Simulation summary

## lanthanum palladium lead silicide LaPdPb<sub>2</sub>Si (I4mm), fixed LaPdGe<sub>2</sub>Si cell
DFT-r2SCAN results
lowest optical phonon at the zone centre (negative if imaginary): 90.27 cm⁻¹